Calculated properties

Compound; Space group; System; Method; Remark; Surface formation energy [J m-2]
Ni4Zn(10-11) slab; R-3m, No. 166; 8.6 Å slab; PBEsol; -; 2.21
BaPdSi3(100) slab; I4mm, No. 107; 8.7 Å slab; r2SCAN+SOC; -; 0.79
Ca8Mg2Rh(001) slab; C2/m, No. 12; 6.7 Å slab; r2SCAN-L; doubtful: it includes the strain energy of another functional's geometry; 0.50
PPd4(001) slab; I41/a, No. 88; 8.3 Å slab; HSE06; doubtful: it includes the strain energy of another functional's geometry; 1.39
La3Ni2N3P2; I4/mmm; (100) surface, 7.5 Å film; HSE06; doubtful: it includes the strain energy of another functional's geometry; 1.42
YbNi4As2; P42/mnm; (001) surface, 3.7 Å film; PBEsol; -; 1.68
PdSbZr(001) slab; Pnma, No. 62; 11.9 Å slab; HSE06; doubtful: it includes the strain energy of another functional's geometry; 1.64
Hf2TaAu; P4/mmm; (110) surface, 7.1 Å film; PBEsol; -; 2.10
SmAsTe; Pnma; (010) surface, 4.0 Å film; PBEsol; -; 0.62
Ga2HfNb2(100) slab; P4/mbm, No. 127; 7.0 Å slab; PET-OMAD-S (machine-learned potential); -; 2.40
CoCr2Te4(110) slab; C2/m, No. 12; 11.2 Å slab; r2SCAN+rVV10; doubtful: it includes the strain energy of another functional's geometry; 0.82
AlMoNiTa(110) slab; F-43m, No. 216; 6.5 Å slab; vdW-DF3-opt2; doubtful: it includes the strain energy of another functional's geometry; 2.35
GeNbNi(100) slab; Pnma, No. 62; 6.2 Å slab; LDA; doubtful: it includes the strain energy of another functional's geometry; 3.11
As2Ni8Sn(100) slab; P-1, No. 2; 8.2 Å slab; HSE06; doubtful: it includes the strain energy of another functional's geometry; 1.48
Ag2W3(110) slab; C2/m, No. 12; 8.4 Å slab; PBEsol; doubtful: the cells may differ in a second way, such as a distortion that only some of them made, so their differences needn't come from the stated change; 2.31
AgAu2In(100) slab; I-4m2, No. 119; 10.2 Å slab; HSEsol+SOC; doubtful: it includes the strain energy of another functional's geometry; 1.12
Zr2AlC; R-3m; (11-20) surface, 6.6 Å film; MACE-MPA-0 (machine-learned potential); -; 2.03
LaSi3Sr(001) slab; Cmcm, No. 63; 14.1 Å slab; optB88-vdW; doubtful: it includes the strain energy of another functional's geometry; 0.78
BaAu2InSn; P4/nmm; (110) surface, 4.9 Å film; r²SCAN; -; 0.61
MgS; P42/mnm; (100) surface, 10.2 Å film; LDA; -; 0.54
Ni3PdPt2(11-20) slab; P3m1, No. 156; 5.3 Å slab; PET-OMat-S (machine-learned potential); -; 2.04
Ti3Ta; Imm2; (100) surface, 8.4 Å film; r²SCAN; -; 2.17
AlInN3Sc(010) slab; C2/c, No. 15; 9.3 Å slab; HISS; doubtful: it includes the strain energy of another functional's geometry; 2.49
Cu4Pt(110) slab; I4/mmm, No. 139; 5.8 Å slab; r²SCAN; -; 1.83